Computed values

Ge₂InPr₂ [P4/mbm], (100) surface plane by DFT-r2SCAN -> work function 3.68 eV
triclinic B<sub>2</sub>CaGe<sub>2</sub>O<sub>8</sub> [#2] by r2SCAN+rVV10 -> formation energy -2.39 eV per atom
HgZn4Se5 [R3m] by DFT-HSE06 -> computed band gap 1.26 eV
cubic Bi<sub>3</sub>O<sub>6</sub>Sm [#205] by DFT-r2SCAN -> formation energy -1.84 eV per atom
(100)-oriented orthorhombic As<sub>4</sub>K<sub>2</sub>Zn<sub>5</sub> surface [#63] by DFT-r2SCAN -> adsorption energy of whole H2 in r2SCAN -0.05 eV
monoclinic GePbS<sub>3</sub> [#14] by r2SCAN+rVV10 -> shear modulus 18 GPa, Young's modulus 44 GPa
(11-20)-oriented hexagonal Be<sub>3</sub>Ti<sub>2</sub>Zn surface [#194] by DFT-r2SCAN -> surface energy 2.41 J/m²
monoclinic ordered AgGaSe<sub>1.5</sub>S<sub>0.5</sub> [#5] by r2SCANh -> magnetic moment 0.00 μB per atom
inverse perovskite InNPr<sub>3</sub> by DFT-r2SCAN -> bulk modulus 78 GPa
SrTiSi2O7 [P21/c] by r2SCAN+rVV10 -> density 3.76 g/cm³, energy above competing phases 13 meV/atom, cohesive energy 6.58 eV/atom
Gd2PdAl3 [P63/mmc], neutral Al vacancy by DFT-r2SCAN -> change of the net moment by a vacancy 0.38 μB
hexagonal Bi<sub>3</sub>CdZr<sub>5</sub> [#193] by DFT-r2SCAN -> formation energy -0.44 eV per atom
triclinic Cd<sub>16</sub>Hg<sub>15</sub>O<sub>16</sub>Se<sub>16</sub>W [#1] by DFT-r2SCAN -> volume 21.7 Å³ per atom
SbB3O6 [C2], (20-1) surface by DFT-r2SCAN -> semilocal electron affinity 3.17 eV, semilocal ionisation energy 7.73 eV
(100)-oriented tetragonal In<sub>8</sub>Mg<sub>4</sub>Sr surface [#139] by RPBE (remark: relaxed again to a volume 8% larger than its try's) -> adsorption energy of H by RPBE 0.04 eV
ZrGe2O6 [Pbcn] by DFT-r2SCAN -> volume 9.9 Å³ per atom
(110)-oriented tetragonal Sb<sub>4</sub>Ta<sub>5</sub> surface [#87] by RPBE -> adsorption energy of H by RPBE -0.10 eV
Pr5AgSn3 [P63/mcm], (11-22) surface by r2SCAN+rVV10 -> surface energy 1.06 J/m²
tetragonal AlNaTe<sub>2</sub> [#122] by r2SCAN+rVV10 -> volume 33.0 Å³ per atom
cubic ordered Mg<sub>0.25</sub>Zn<sub>0.75</sub>S [#215] by DFT-r2SCAN -> volume 20.3 Å³ per atom
(111)-oriented tetragonal PtRh<sub>3</sub> surface [#139] by DFT-r2SCAN -> surface energy 2.36 J/m²
(100)-oriented orthorhombic RhW surface [#51] by DFT-r2SCAN -> work function 4.82 eV
tetragonal CN<sub>4</sub>Sc<sub>5</sub> [#87] by DFT-r2SCAN (remark: 100% if the elements aren't told apart) -> share of the equilibrium shape on its main form of face 68 %
cubic InNPu<sub>3</sub> [#221] by DFT-r2SCAN -> density 12.32 g/cm³, energy above competing phases -20 meV/atom, cohesive energy 4.27 eV/atom, states at Fermi level 1.36 per eV per atom